Computed values

Compound & Symmetry & Functional & Magnetic moment [μB per atom] \\
\hline
CuNi$_{2}$TeO$_{6}$ & C2/m, #12 & r²SCAN & 0.00 \\